Computed values

| compound | case | functional | remark | Maxwellian electron-impact ionization rate coefficient at T<sub>e</sub> = 2 eV [m³/s] | Maxwellian electron-impact ionization rate coefficient at T<sub>e</sub> = 3 eV [m³/s] | Maxwellian electron-impact ionization rate coefficient at T<sub>e</sub> = 5 eV [m³/s] | Maxwellian electron-impact ionization rate coefficient at T<sub>e</sub> = 10 eV [m³/s] |
|---|---|---|---|---|---|---|---|
| gaseous SeH(NH2) | name: amidohydridoselenium | binary-encounter-Bethe (BEB) theory on G0W0 levels//ωB97X-D3(BJ) | not checked against measurements | 3.6e-16 | 2.5e-15 | 1.4e-14 | 6.2e-14 |
| gaseous Ge(O)Me2 | name: dimethyloxogermanium | binary-encounter-Bethe (BEB) theory on G0W0 levels//ωB97X-D3(BJ) | not checked against measurements | 2.8e-16 | 2.3e-15 | 1.5e-14 | 7.9e-14 |
| gaseous TiH2Cl2 | name: dichlorodihydridotitanium | binary-encounter-Bethe (BEB) theory on G0W0 levels//ωB97X-D3(BJ) | not checked against measurements | 1.8e-16 | 1.9e-15 | 1.4e-14 | 7.8e-14 |
| gaseous MoOI2 | name: diiodooxomolybdenum | binary-encounter-Bethe (BEB) theory on G0W0 levels//ωB97X-D3(BJ) | not checked against measurements | 7.9e-16 | 5.8e-15 | 3.3e-14 | 1.5e-13 |
| gaseous SiCl(OH)2 | name: chlorodihydroxosilicon | binary-encounter-Bethe (BEB) theory on G0W0 levels//ωB97X-D3(BJ) | not checked against measurements | 2.2e-16 | 1.8e-15 | 1.2e-14 | 6.6e-14 |
| gaseous RhH2F | name: fluorodihydridorhodium | binary-encounter-Bethe (BEB) theory on G0W0 levels//ωB97X-D3(BJ) | not checked against measurements; a species has a lower, rearranged form | 2e-16 | 1.7e-15 | 1.1e-14 | 5.7e-14 |
| gaseous Ti(NCO)(OMe)3 | name: (isocyanato)trimethoxotitanium | binary-encounter-Bethe (BEB) theory on G0W0 levels//ωB97X-D3(BJ) | not checked against measurements | 3.8e-16 | 3.4e-15 | 2.5e-14 | 1.4e-13 |
| gaseous FeCp2 | name: bis(cyclopentadienyl)iron | binary-encounter-Bethe (BEB) theory on Hartree-Fock orbitals with an ωB97M-V threshold | not checked against measurements; its ionization threshold is unsure | 1.4e-15 | 8e-15 | 4.1e-14 | 1.8e-13 |